Within r2SCAN+rVV10, BiLi3Te3 (#161) is found to have a net moment of 0.00 μB/atom.

Within r²SCAN, SrAlSi (P63/mmc) is found to have an energy of formation of -0.46 eV/atom.